DFT results

| formula | space group | method | remark | result |
|---|---|---|---|---|
| Ga3Pd5Sr2 | Ibam | r2SCAN | - | average volume per atom 19.9 Å³/atom |
| PbS4Sr3 | Pmmm | r2SCAN shifted to the HSE06 gap+SOC | - | refractive index extrapolated to infinite wavelength 2.45; optical dielectric constant 6.03; optical constant n at 589 nm 2.82; static electronic birefringence 0.225; Δn at 589 nm 0.698; direct absorption edge (α = 1 μm⁻¹) 2.24 eV |
| HfNa2O6Te | R-3 | r2SCAN | - | electron occupation of the 5d subshell per hafnium atom 1.8; normalized first moment of the occupied Hf 5d projected density of states about the VBM -3.23 eV; electron occupation of the 5s subshell per tellurium atom 0.6; normalized first moment of the occupied Te 5s projected density of states about the VBM -9.22 eV; electron occupation of the 5p subshell per tellurium atom 1.2; normalized first moment of the occupied Te 5p projected density of states about the VBM -5.40 eV |
| BMgO5V2 | Pbam | r2SCAN+U | - | elastic modulus c44 50.9 GPa; elastic modulus c55 76.0 GPa; elastic modulus c66 133 GPa |
| Cl6HgKSc | P-31c | HSE06 | - | calculated energy band gap 4.12 eV |
| B4C4Ta7 | Immm | r2SCAN | - | real part ε1 of the complex permittivity for 633 nm light 12; imaginary permittivity ε″ at 633 nm 31 |
| InLa2Rh2 | P4/mbm | r2SCAN | - | electronic DOS at the Fermi energy 0.56 per eV per atom |
| O6P2Yb | Cc | r2SCAN | - | nearest-neighbour bond length d(P–O) 1.48 Å; nearest-neighbour bond length d(Yb–O) 2.32 Å |
| F5FrK2Pd | P4/mbm | r2SCAN+SOC | - | valence-band spin splitting 0.00 meV; valence-band spin-splitting coefficient α 0.00 eV Å; conduction-band spin splitting 0.00 meV; spin-splitting coefficient α for conduction electrons 0.00 eV Å |
| Ca2O4Ti | I4/mmm | r2SCAN | - | bulk modulus divided by modulus of rigidity 1.70; vl 8.67 km s⁻¹; vt 4.97 km s⁻¹; mean sound velocity vm 5.52 km s⁻¹; Debye temperature θD 711 K; minimum lattice thermal conductivity 1.9 W m-1 K-1 |
| GaPtSrZn2 | Imm2 | r2SCAN | - | volumetric mass density 8.06 g/cc |
| BaGa2Mg3 | Immm | r2SCAN | - | perceptual lightness L* 83; colour parameter a* -2; b* value -2; CIELAB chroma 3 |
| Sc3ZrCu2 | P4/mmm | r2SCAN | - | elastic modulus c11 138 GPa; elastic modulus c12 55.0 GPa; elastic modulus c13 59.9 GPa; elastic modulus c33 123 GPa; elastic modulus c44 49.9 GPa; elastic modulus c66 39.2 GPa |
| ScTa4C4 | I4/m | r2SCAN | metallic, and in good metals electrons carry most of the heat | κe at 300 K (Wiedemann–Franz, PBEsol) 59 W m-1 K-1; bulk modulus divided by modulus of rigidity 1.44; vl 6.28 km s⁻¹; vt 3.77 km s⁻¹; mean sound velocity vm 4.17 km s⁻¹; Debye temperature θD 535 K; minimum lattice thermal conductivity 1.4 W m-1 K-1 |
| Ag3Al4Ca2Ga | P-4m2 | r2SCAN | - | average volume per atom 20.5 Å³/atom |
| AuCdFrS2 | Cmme | r2SCAN+rVV10 | - | a-axis hole effective mass 0.60 m₀; hole effective mass along the b axis 0.85 m₀; c-axis hole effective mass 1.5 m₀ |
| AcCsO3Zn | P21/m | r2SCAN | - | mean Bader charge on cesium atoms 0.83 e; mean Bader charge on zinc atoms 1.17 e; mean Bader charge on actinium atoms 2.20 e; mean Bader charge on oxygen atoms -1.40 e |
| AlCoNi2 | F-43m | r2SCAN | - | absorption cross section per unit volume of a small sphere in water from 400 to 700 nm 21 μm²/μm³; absorption cross section per unit volume of a small sphere in water from 700 to 1350 nm 5.7 μm²/μm³ |
| IrNiSn2 | P-3m1 | r2SCAN | - | bare plasma frequency ωpl 6.65 eV; rms electron group velocity at EF 8.58 ×10⁵ m/s; ρ0 × λ 9.73 ×10⁻¹⁶ Ω m²; lowest Drude plasma frequency 5.09 eV; largest intraband plasma frequency 7.31 eV; ρ0λ along the best axis 8.19 ×10⁻¹⁶ Ω m² |
| Ga2Ru3Zr2 | C2/m | r2SCAN | - | electron occupation of the 4d subshell per zirconium atom 2.9; occupied Zr 4d band centre relative to EF -2.61 eV; electron occupation of the 4d subshell per ruthenium atom 7.4; occupied Ru 4d band centre relative to EF -2.32 eV; electron occupation of the 4s subshell per gallium atom 1.1; occupied Ga 4s band centre relative to EF -7.21 eV |
| BaRhSb2 | Cmcm | r2SCAN+rVV10 | - | average volume per atom 27.0 Å³/atom |
| Sr2MgBiSb | Cmc21 | r2SCAN+rVV10 | - | electron occupation of the 6s subshell per bismuth atom 1.8; normalized first moment of the occupied Bi 6s projected density of states about the VBM -10.03 eV; electron occupation of the 6p subshell per bismuth atom 4.9; normalized first moment of the occupied Bi 6p projected density of states about the VBM -1.40 eV; electron occupation of the 5s subshell per antimony atom 1.8; normalized first moment of the occupied Sb 5s projected density of states about the VBM -8.56 eV |
| In8Mg2Zn | P4/mmm | r2SCAN | - | ρλ figure of merit along the worst transport axis 11.6 ×10⁻¹⁶ Ω m² |
| rock-salt protactinium monocarbide | - | r2SCAN | - | interband ε2 at 3 eV 9.5; interband ε2 at 5 eV 9.9 |
| Na2O7Si2Sn | P-1 | r2SCAN shifted to the HSE06 gap | - | direct absorption edge (α = 1 μm⁻¹) 6.27 eV; calculated onset–gap separation (E_onset − E_gap) 0.63 eV; direct absorption edge (α = 10 μm⁻¹) 7.12 eV; direct absorption coefficient at 589 nm 0.00 per μm; photovoltaic efficiency limit of a 0.5 μm film from direct optical transitions 0.0 % |
| CoPSe | P21/c | r2SCAN | - | elastic modulus c46 -22.6 GPa |
| Al3Sc12Y | P4/mmm | r2SCAN | - | ρλ figure of merit along the worst transport axis 38.0 ×10⁻¹⁶ Ω m²; spin polarization P of the electric current 24 % |
| Ag2AlMnTe4 | I-4 | r2SCAN+rVV10 | - | magnetic moment 0.50 μB/atom |
| TlSO2Cl | P21 | r2SCAN+rVV10 | - | electric field gradient Vzz at Tl 5.68 ×10²¹ V/m²; EFG asymmetry (Tl) 0.69; electric field gradient Vzz at S -17.4 ×10²¹ V/m²; EFG asymmetry (S) 0.61; magnitude of the S quadrupole coupling constant 29.3 MHz; highest nuclear quadrupole resonance frequency of sulfur 15.5 MHz |
| Ca2F8SrZn | P2/m | r2SCAN+SOC | - | valence-band spin splitting 0.00 meV; valence-band spin-splitting coefficient α 0.00 eV Å; conduction-band spin splitting 0.00 meV; spin-splitting coefficient α for conduction electrons 0.00 eV Å |
| Ca2HfPt4Si3 | P-4m2 | r2SCAN | - | bare plasma frequency ωpl 3.49 eV; rms electron group velocity at EF 3.74 ×10⁵ m/s; ρ0 × λ 16.1 ×10⁻¹⁶ Ω m²; lowest Drude plasma frequency 2.70 eV; largest intraband plasma frequency 3.82 eV; ρ0λ along the best axis 13.8 ×10⁻¹⁶ Ω m² |
| In3Se | Imm2 | r2SCAN+rVV10 | - | average volume per atom 26.6 Å³/atom |